{"formula": "Lu4C2SSe", "sg": "P-6m2", "xc": "DFT (PBEsol)", "bulk modulus B [GPa]": 115}
{"formula": "AuCuGa2Se4", "sg": "I-4", "xc": "CAM-B3LYP", "average volume per atom [Å³/atom]": 24}
{"formula": "Pb4Cd2S3Se3", "sg": "C2/m", "case": "+2.25% uniaxial strain parallel to [010]", "xc": "DFT (PBEsol)", "calculated band gap [eV]": 0.2}
{"formula": "Cr6S", "sg": "P-31m", "xc": "DFT (PBEsol)", "lowest zone-center optical phonon frequency (negative if imaginary) [cm⁻¹]": 31.48}
{"formula": "Ta4Co3", "sg": "P6/mmm", "xc": "DFT (PBEsol)", "elastic stiffness c33 [GPa]": 493.9, "elastic stiffness c44 [GPa]": 92.28, "Poisson's ratio (Voigt–Reuss–Hill average)": 0.273, "polycrystalline longitudinal sound velocity [km s⁻¹]": 5.288, "transverse acoustic velocity vT in polycrystalline form [km s⁻¹]": 2.956, "elastic Debye temperature θD [K]": 404.9}
{"formula": "BaSn2S3", "sg": "I4/mmm", "xc": "LDA (VWN)", "CBM effective mass [m_e]": 0.14}
{"formula": "Al6P2As3Sb", "sg": "P3m1", "xc": "PET-MAD-S 1.6 (machine-learned potential)", "GH [GPa]": 38.54, "Young's modulus (Voigt–Reuss–Hill average) [GPa]": 97.39, "elastic stiffness c11 [GPa]": 122.5, "elastic stiffness c12 [GPa]": 46.76, "elastic stiffness c13 [GPa]": 32.54, "elastic stiffness c33 [GPa]": 149.0}
{"formula": "CdZnTe2", "sg": "R3m", "case": "[1-100], [0001] shear strain component = +2.25%", "xc": "DFT (PBEsol)", "energy difference ΔE with respect to the unstrained lattice [meV per atom]": 0.769, "shearing stress [GPa]": 0.349}
{"formula": "ScInAl2N4", "sg": "P2/m", "case": "at 2 GPa", "xc": "DFT (r2SCAN)", "average volume per atom [Å³/atom]": 10}
{"formula": "Al5P4Sb", "sg": "I-4", "case": "-4.5% biaxial strain in the (001) plane", "xc": "DFT (r2SCAN)", "lowest zone-center optical phonon frequency (negative if imaginary) [cm⁻¹]": 121.1, "lattice thermal conductivity (κxx + κyy + κzz)/3 at 300 K [W/m-K]": 30.85, "basal-plane (⊥ c) lattice thermal conductivity at T = 300 K [W/m-K]": 30.64, "lattice contribution to the c-axis thermal conductivity at 300 K [W/m-K]": 31.29, "average lattice thermal conductivity of the isotopically pure crystal at 300 K [W/m-K]": 31.18}
{"formula": "MoP2", "sg": "C2/m", "case": "at 6 GPa", "xc": "hybrid DFT (HSE06)", "average DOS within approximately ±0.2 eV of the Fermi level [states/eV per atom]": 0.113}
{"formula": "ZnPb3Sn2Te6", "sg": "C2/m", "xc": "DFT (r2SCAN)", "average volume per atom [Å³/atom]": 32}